DFT results

crystal	case	theory	remark	result
amorphous InGaZnO4	O atom (bonded to 1 In, 1 Ga and 2 Zn; 3.28 Å from the defect) at interstitial H (charge -1; as H on metal; nearest metals Zn at 1.7 Å, Ga at 1.9 Å, In at 3.0 Å, In at 3.3 Å and Zn at 3.4 Å)	DFT (r2SCAN)	such values missed their lab check; a learned potential made the glass; usually not the lowest form at this charge	C_Q (e²qQ/h) of ¹⁷O 2.91 MHz; asymmetry parameter of the nuclear quadrupole interaction 0.77
amorphous indium zinc oxide with an atomic In:Zn ratio of 1:1	O atom (neighbours Zn at 2.02 Å (which has 4 O), In at 2.08 Å (5 O), In at 2.12 Å (5 O), In at 2.32 Å (6 O); 2.94 Å from the defect) at an O vacancy holding one H (charge +1; as H on metal; the missing O was bonded to 4 In; nearest metals In at 2.1 Å, In at 2.2 Å, In at 2.8 Å, Zn at 3.2 Å and In at 3.2 Å)	LAK on r2SCAN geometries	such values missed their lab check; a learned potential made the glass; includes a lasting rearrangement of the glass	C_Q (e²qQ/h) of ¹⁷O -2.27 MHz; asymmetry parameter of the nuclear quadrupole interaction 0.57
amorphous multicomponent oxide with In, Ga and Zn cations in a mole ratio of 4:1:1	O atom (bonded to 3 In and 1 Zn at 2.09 to 2.40 Å), defect-free, quenched sample 2	HSE06 on r2SCAN geometries	such values missed their lab check; a learned potential made the glass	C_Q (e²qQ/h) of ¹⁷O 3.35 MHz
amorphous Ga2O3	O atom (bonded to 3 Ga at 1.85 to 2.01 Å) (the lower in coupling of 2 such), defect-free, quenched sample 2	HSE06 on r2SCAN geometries	such values missed their lab check; a learned potential made the glass; the sign means little, as η is near 1	C_Q (e²qQ/h) of ¹⁷O -3.90 MHz
amorphous multicomponent oxide with In, Ga and Zn cations in a mole ratio of 1:1:4	O atom (bonded to 2 In and 2 Zn at 1.99 to 2.18 Å), defect-free, quenched sample 4	r2SCAN with semicore states	such values missed their lab check; a learned potential made the glass; the sign means little, as η is near 1	C_Q (e²qQ/h) of ¹⁷O -2.03 MHz
amorphous multicomponent oxide with In, Ga and Zn cations in a mole ratio of 2:1:1	O atom (bonded to 3 In and 1 Zn; 3.51 Å from the defect) at interstitial H (charge +1; as a hydroxyl; nearest metals In at 2.6 Å, In at 2.7 Å, In at 2.7 Å, Zn at 2.8 Å and Ga at 3.2 Å)	HSE06 on r2SCAN geometries	such values missed their lab check; a learned potential made the glass	C_Q (e²qQ/h) of ¹⁷O 2.85 MHz